Crystal, System, Method, Remark, Result
Ge, "beryllium diffusing interstitially, path: the lowest for long-range travel, charge +2", hybrid DFT (HSE06), the same calculation in r2SCAN missed its lab check, activation volume for migration (positive when the barrier increases with pressure) -3.1 Å^3; strain derivative of the migration barrier for biaxial strain in the (001) plane (tensile positive) 18 meV/%; strain derivative of the migration barrier for uniaxial stress along [110] (tensile strain positive) 9 meV/%
the gas-phase dissociative electron attachment e⁻ + GeH2Ph → GeH2 + Ph⁻, -, ωB97M-V//ωB97X-D3(BJ), not checked against measurements, thermochemical onset at 0 K 1.46 eV
initially clean (10-10) facet of wurtzite-phase ZnO with HBr adsorbed to an areal density of 1.5 × 10¹⁴ cm⁻², lateral cell area of 1.34 nm², rev-vdW-DF2//r2SCAN+rVV10, -, "vacuum-level shift ΔE_vac from the unmodified surface, with the slab-interior potential as reference 0.13 eV"
"one Pt atom on free-standing monolayer 1H-MoS2 with one S vacancy in the upper face, at 2% biaxial tension", where it lands from below, r2SCAN+rVV10, this method missed its lab check, z coordinate relative to the sheet's mid-plane -2.66 Å
gaseous Mg(NH2)(OiPr), name: amido(isopropoxo)magnesium, ωB97M-V//ωB97X-D3(BJ), -, cation relaxation energy (E_relaxed − E_neutral geometry) -0.26 eV
a-In–Ga–Zn–O with cation ratio In:Ga:Zn = 1:3:2, "O atom (bonded to 2 In and 2 Zn at 1.91 to 2.18 Å), sample 4, generated by quenching, no defect introduced", DFT (r2SCAN), such values missed their lab check; a learned potential made the glass, ¹⁷O quadrupole coupling C_Q (eQV_zz/h) 3.47 MHz; η_Q 0.49
Pca2_1 Hf0.5Zr0.5O2 (011) slab in vacuum (8 cation layers), "polar axis: c, ordering: alternate Hf and Zr planes, adsorbate loading per face: 3 NH3 per 37 Å²", one-shot HSE06 on r2SCAN+rVV10 orbitals and geometries, not checked against measurements; some molecules are loosely bound and turn easily; sensitive to the arrangement of H; the k-mesh can miss a band edge, E_ea relative to the bulk conduction-band edge (positively polarised face) -0.22 eV; E_vac − E_CBM(bulk) at the negative polar face 0.71 eV
GaAs, "arsenic self-interstitial, charge 0, spin 1/2, about Cs symmetry, nucleus: As with 4 Ga at 2.42 to 2.46 Å, 4.03 Å from the atom with the most spin, mean of 2 alike", r2SCAN on HSE06 geometries, the isotropic part lacks core polarization; in a test radical the isotropic part was over 25% off the all-electron value, ⁷⁵As isotropic hfcc 34.6 MHz; ⁷⁵As anisotropic hyperfine constant b (A∥ = a + 2b) 3.93 MHz
the gas-phase ion-pair formation e⁻ + EtCpH → EtCp⁺ + H⁻ + e⁻, parent molecule: 1-ethylcyclopentadiene, B2GP-PLYP-D3(BJ)//ωB97X-D3(BJ), not checked against measurements; a ground state's spin is unsure, thermochemical onset at 0 K 10.66 eV
gaseous InCl2(NHtBu), name: (tert-butylamido)dichloroindium, binary-encounter-Bethe (BEB) theory on Hartree-Fock orbitals with an ωB97M-V threshold, not checked against measurements, 70 eV total electron ionisation (EI) cross-section 21.8 Å²; 100 eV total electron ionisation (EI) cross-section 21.4 Å²; 200 eV total electron ionisation (EI) cross-section 17.2 Å²; 500 eV total electron ionisation (EI) cross-section 10.3 Å²; 1000 eV total electron ionisation (EI) cross-section 6.26 Å²
otherwise clean Al0.5Ga0.5As(110), "reaction CH3* + H* → CH4(g) (recombinative desorption) at two bonded surface atoms (Ga-CH3 and As-H), 1.36 nm² cell", transition-state theory on HSE06-D3(BJ)//r2SCAN+rVV10, r2SCAN+rVV10 missed its lab check on barriers; a higher saddle may lie on the way; one random arrangement of the alloy, "log₁₀ of the first-order rate constant for barrier crossing at 400 °C, in s⁻¹ 1.2; log₁₀ of the first-order rate constant for barrier crossing at 550 °C, in s⁻¹ 3.3; log₁₀ of the first-order rate constant for barrier crossing at 700 °C, in s⁻¹ 4.8"
hydroxylated (001) surface of monoclinic ZrO2 with 7.5 bridging OH groups per nm², "surface O atom (bonded to 2 Zr, and to Hf of the adsorbate; 0.7 Å below the adsorbate-free surface's top heavy atom) beside the adsorbed product of the step O-H* + HfCl4 → O-HfCl3* + HCl, adsorption density 0.93 nm⁻²", r2SCAN on r2SCAN+rVV10 geometries, the product may have lower forms, "initial-state Bader charge of O (no core hole) -1.32 e; final-state Bader charge of O, including the core-hole charge -0.81 e"
cation-deficient wurtzite GaN with 6.25% of cation sites vacant to compensate Ti on 18.8% of cation sites, "zero stress, one Ga36Ti9N48 special quasirandom structure (SQS)", r2SCAN+rVV10, not checked against measurements, "thickness-extensional coupling factor squared, k_t² 3.4 %"
reaction CHC* + O* → C2* + OH* on the Mo(321) surface, -, harmonic transition-state theory on optB88-vdW//rev-vdW-DF2, the same calculation in rev-vdW-DF2 missed its lab check on barriers, "log10 k_fwd (s⁻¹ per site, unit coverages) at 200 °C -3.0; log10 k_fwd (s⁻¹ per site, unit coverages) at 300 °C -0.2; log10 k_fwd (s⁻¹ per site, unit coverages) at 400 °C 1.8; log10 of the backward rate constant in site⁻¹ s⁻¹ at 300 °C and unit coverages 4.1"
buckhornite (AuBiPb2Te2S3), "r²SCAN meta-GGA geometry, axes labelled b, c, a from longest to shortest", DFT (PBEsol), "without dispersion, so weakly bound layers or chains may lie too far apart", Sharvin conductance per unit area through the (001) plane 0.00583 ×10¹⁵ S/m²; Sharvin conductance per unit area through the (100) plane 0.115 ×10¹⁵ S/m²; Sharvin conductance per unit area through the (010) plane 0.0963 ×10¹⁵ S/m²; Sharvin conductance per unit area through the (110) plane 0.118 ×10¹⁵ S/m²; Sharvin conductance per unit area through the (101) plane 0.106 ×10¹⁵ S/m²; Sharvin conductance per unit area through the (011) plane 0.0590 ×10¹⁵ S/m²
Si vacancy near the interface of SiO2 on 4H-SiC(11-20), "5.3 Å inside the 4H-SiC as measured from interface 2, site with 4 bonds to C", TASK, one site in one model; the defect moves or rebonds away from this site; the same calculation in HSE06 missed its lab check, thermodynamic charge-state transition energy (+2/+1) measured from the valence band top of 4H-SiC 1.06 eV; thermodynamic charge-state transition energy (+1/0) measured from the valence band top of 4H-SiC 1.61 eV; thermodynamic charge-state transition energy (0/-1) measured from the valence band top of 4H-SiC 1.00 eV